compound & space group & system & theory & remark & result \\
\hline
In-Ga-Zn oxide (amorphous, 1:4:1 metal atomic ratio) & - & Ga atom (bonded to 4 O; 3.69 Å from the defect) at interstitial H (charge -1; as a hydroxyl; nearest metals Ga at 2.3 Å, Zn at 2.6 Å, Ga at 2.6 Å, In at 2.8 Å and Zn at 2.9 Å) & HSE06 on r2SCAN geometries & such values missed their lab check; a learned potential made the glass; metals trap two of the electrons, and in HSE06 such forms are almost never as stable as charge +1; includes a lasting rearrangement of the glass & ⁷¹Ga quadrupolar coupling constant C_Q 17.0 MHz \\
gaseous Rh(N(CH3)2)F5 & - & - & ωB97X-D3(BJ) & spin-contaminated & electric dipole moment 8.99 D \\
clean (0001) facet of hexagonal La$_{2}$O$_{3}$ & - & band of the umbrella of CH3 bonded to N (mixed with the antisymmetric deformation of CH3 bonded to N; 2 modes per cell) at the reacting site after the step SiMe3(NMe2) → SiMe3* + NMe2*, lateral cell size 1.2 nm² & rev-vdW-DF2 & such values missed their lab check in r2SCAN+rVV10; the product may have lower forms & intensity-weighted band center in the harmonic approximation 1383 1/cm \\
mono-H-terminated Ge(110), one H per top-layer Ge & - & etch step Br2(g) → Br (held as an anion, near the surface but with no covalent bond to it) + Br (on the site's own Ge and its neighbour Ge), with the surface's Ge-Ge parted (the first reaction of Br2 near the Ge-Ge back bond of (*Ge)(*GeH)2GeBr), lateral cell area of 1.36 nm² & HSE06-D3(BJ)//r2SCAN+rVV10 & not checked against measurements & reactant adsorption energy before reaction (negative means binding) -0.42 eV; E(product) − E(separated reactants) 0.23 eV \\
extra nickel atom in a borosilicate glass with four B to 15 Si atoms & - & net charge 0, mean of the cells & PBEsol on r2SCAN geometries & not checked against measurements; the glass is a bond-switching model & E$_{m}$ for migration 10 Å away from the lowest-energy site 1.05 eV \\
monoclinic ZrO$_{2}$ & - & $\mathrm{Mg_{Zr}}$ center, total spin moment of 1 μB in the -1 charge state and 0 μB in the -2 charge state & DD-r2SCAN + one-dimensional multiphonon theory with HSE06 coupling & one charge is never the lowest (negative U); the host also self-traps holes; from an extrapolated curve; near or past the s-wave limit, so it only shows fast capture; such values missed their lab check badly, and real capture can be far faster & σ$_{p}$ (direct multiphonon, 300 K, q = -2) 2.4e-12 cm² \\
rutile SnO$_{2}$ & - & $\mathrm{Cr_{Sn}}$ center, charge +1, spin 1/2, about D2h symmetry, nucleus: Sn with 6 O at 2.04 to 2.12 Å, 3.17 Å from the atom with the most spin, mean of 2 alike & PBEsol on HSE06 geometries & the ground state is unsure & net unpaired spin inside the atomic Voronoi polyhedron 0.014 electrons \\
clean Rh(111) surface & - & surface Rh atom (bonded to 9 Rh, and to Cl of the adsorbate; level with the adsorbate-free surface's top heavy atom; one of 6 alike) beside intact adsorbed WCl6, coverage 1.01 × 10¹⁴ cm⁻² & r2SCAN on r2SCAN+rVV10 geometries & at best metastable, as a reacted form is lower & Bader effective charge of rhodium in the ground state 0.07 e; QTAIM charge of Rh in the presence of the core hole, including the hole's charge -0.06 e; max–min spread in initial-state Rh 3d5/2 chemical shifts among like atoms 0.14 eV \\
hydroxylated monoclinic-HfO$_{2}$(001) slab with 7.6 nm⁻² bridging OH & - & recoil ejection of Hf from the surface, Hf atom 1.70 Å below the topmost atom, with 6 Hf-O bonds to the surface, recoil along the outward surface normal, 1.06 nm² cell, 0 K & r2SCAN molecular dynamics & not checked against measurements; may be off, as the trajectory didn't conserve energy well & estimated outward kinetic energy E$_{k}$ retained by HfO(OH)$_{2}$ after ejection by a recoil of 12.63 eV 0.27 eV \\
Ni$_{2}$Si & #62 & free-standing 1.23 nm thick (100) film, atomic layers: 30, termination: Ni on both faces, as-cut spacing to next Ni layer: 0.63 Å, temperature: 300 K, transport direction: [010], projection: atomic spheres & DFT (r2SCAN) & - & fraction of the ballistic conductance carried by layer 7 from the top (Ni) 6.7 %; fraction of the ballistic conductance carried by layer 8 from the top (Ni) 3.0 %; fraction of the ballistic conductance carried by layer 9 from the top (Si) 0.7 %; fraction of the ballistic conductance carried by layer 10 from the top (Si) 0.6 %; fraction of the ballistic conductance carried by layer 11 from the top (Ni) 3.9 %; fraction of the ballistic conductance carried by layer 12 from the top (Ni) 3.8 % \\
bond-breaking step HCHO* → HCO* + hydrogen adatom on ruthenium (0001) with a preadsorbed CH$_{3}$ density of 5.9 nm⁻² & - & simulation cell of 1.02 nm² in the surface plane & r2SCAN+rVV10//rev-vdW-DF2 & not checked against measurements; an adsorbed state may be short-lived & energy of reaction with all species adsorbed separately -0.53 eV \\
regular As-As bond near the Al$_{2}$O$_{3}$/As-terminated GaAs(001) interface & - & 1.0 Å into the GaAs from interface 1, the upper As-terminated (001) face of GaAs against Al2O3, total charge 0, reaction: among the atoms of As-As + HF, a step that breaks As-H and forms As-H & DFT (r2SCAN) & one path at one site in one model; a more direct path may be much lower; not checked against measurements & transition-state energy, E$_{TS}$, with the bare neutral site and HF in the gas phase as the energy zero -0.47 eV \\
Zn$_{4}$SeS$_{3}$ & #215 & $\mathrm{Bi_{Se}}$ center, ordered alloy, chemical potentials referenced to the elemental phases & rev-vdW-DF2 with HSE06 band edges & not checked against measurements & E$_{form}$ (E$_{F}$ at midgap) 3.60 eV; defect charge state q (E$_{F}$ at midgap) 0.00 e \\
TaN & #189 & Hf diffusion by exchange with a vacancy, Ta-site substitutional–vacancy pair, vacancy also on the Ta site & DFT (r2SCAN) & this method missed its lab check; may not be converged with the cell's size & diffusion activation energy at constant vacancy concentration 3.80 eV \\
molybdenum mononitride (MoN) & Pnma & substitutional Au on the N site, rich limits set by the pure elements or spontaneous vacancies, ignoring other compounds & optB86b-vdW on r2SCAN geometries & not checked against measurements; the perfect host can distort, which makes this less sure & dissolution energy of Au from bulk Au (Mo-rich) 5.94 eV; dissolution energy of Au from bulk Au (N-rich) 7.01 eV \\
GaN & - & $\mathrm{Sb_{Ga}}$ center, defect charge +1, spin moment 1 μ$_{B}$, 1×10²⁰ defects per cm³, phonon-electron scattering not included & r2SCAN + T-matrix and Boltzmann transport & this method missed its lab check on dopants that give free carriers; the defect's scattering is probably a little low; leaves out scattering by the defect's spin or reorientation & lattice thermal conductivity perpendicular to the c axis at room temperature 65.9 W/mK; κ$_{ph}$(300 K) along c 68.8 W/mK \\
SiO2 on the polar faces of GaN & - & Ga dangling bond (backed by three N) with Si in place of the Ga (charge 0; 0.6 Å into the GaN from the interface at the Ga face (0001) of GaN; nearest its centre are Si at 0.0 Å, N at 1.9 Å and N at 1.9 Å) in a stack & PBEsol on HSE06 geometries & atoms' shifts narrowly missed their lab check; one small model of the interface & defect-induced initial-state N 1s core-level shift for one atom 3.5 Å from the defect center -0.04 eV \\
ZrO$_{2}$:Pr (12.5 cat%) in the monoclinic P21/c phase with compensating V_O on 3.12% of sites & - & fully relaxed, single Zr$_{28}$Pr$_{4}$O$_{62}$ SQS & HSE06 on r2SCAN+rVV10 geometries & not checked against measurements; the polar phase is strongly distorted; 4f levels left out & HOMO energy relative to the polar Pca2_1 phase, anion-aligned -0.11 eV; conduction-band offset relative to the polar Pca21 phase (anion-aligned) -0.20 eV \\
B-for-Ni substitution in amorphous Ni$_{55}$W$_{45}$ & - & sample mean, one value per site & RPBE on r2SCAN geometries & not checked against measurements; a learned potential made the glass; some hops differ from the host atom's; only 2 sites gave a value; sites were chosen for an easy hop of the host's atom & E$_{bind}$ to an adjacent Ni vacancy (> 0 for attraction) 0.12 eV \\
an O vacancy near the interface of amorphous SiO2 on β-Ga2O3(-201) & - & 3.0 Å into the β-Ga2O3 from interface 2, at a site bonded to 4 Ga & DFT (r2SCAN) & one site in one model; the same calculation in HSE06 missed its lab check & spacing of the (q/q−1) and (q+1/q) charge transition levels, U_eff = ε(q/q−1) − ε(q+1/q), at q = 0 1.56 eV \\
gaseous YCl2(OMe) & - & name: dichloro(methoxo)yttrium & G0W0@ωB97X-D3(BJ)//ωB97X-D3(BJ) & not checked against measurements & binding energy of the occupied level numbered 13 from the HOMO, degenerate sets counted once 34.0 eV \\
gallium zinc oxide (amorphous, 5 Ga per 1 Zn) & - & O atom (bonded to 3 Ga; 2.87 Å from the defect) (the lower in coupling of 2 such) at an O vacancy holding one H (charge +1; as H on metal; the missing O was bonded to 3 Ga and 1 Zn; nearest metals Ga at 1.7 Å, Ga at 2.1 Å, Ga at 2.3 Å, Zn at 2.8 Å and Ga at 3.5 Å) & LAK on r2SCAN geometries & such values missed their lab check; a learned potential made the glass & C_Q (e²qQ/h) of ¹⁷O 5.22 MHz \\
Al-terminated Al$_{3}$Ti(110) with subsurface interstitial B & - & 1.4 boron atoms per nm², in the most stable of the sites lying up to 2.15 Å under the surface & rev-vdW-DF2 & this method missed its lab check on pure metals & energy change on absorbing one boron atom from BH$_{3}$ gas, leaving 3/2 H$_{2}$ in the gas phase (negative if energy is released) -0.56 eV; E$_{rel}$ with respect to B_ads -0.82 eV \\
fluorine-passivated β-Ga$_{2}$O$_{3}$(010) with 11.6 fluorine atoms per nm² & - & ligand transfer F* + SOCl2 → Cl* + SOFCl, which hands Cl to a top Ga atom (originally bonded to 3 F and 2 O), lateral cell area of 1.37 nm² & RPBE//r2SCAN+rVV10 & not checked against measurements; the surface is metastable, as it has a lower form & reactant adsorption energy before reaction (negative means binding) 0.02 eV; E$_{rxn}$, isolated reactants to isolated products -0.12 eV; energy of the adsorbed products relative to the separated reactants, before desorption 0.34 eV; ΔE$_{des}$ of the gaseous product -0.46 eV; energy of reaction from isolated reactants to desorbed products, with the surface in its most stable structure found -0.21 eV \\